Formula, Space group, Method, Remark, Highest phonon at Γ with LO-TO splitting [cm⁻¹]
WTe2, Pmn21, optB88-vdW, "the same as without the splitting, since it is a metal in optB88-vdW", 227
ilmenite NiTiO3, R-3, RPBE, -, 678
sulvanite Cu3VS4, P-43m, r2SCAN meta-GGA, -, 459
V2AlC MAX phase, -, vdW-DF2, "the same as without the splitting, since it is a metal in vdW-DF2", 635
matlockite-type BiOI, -, r2SCAN+D4, -, 496
ZnCo2O4, Fd-3m, r2SCAN+D4, -, 730
xenotime YPO4, I41/amd, r2SCAN+D4, -, 1190
wolframite-type MgWO4, P2/c, r2SCANh, -, 942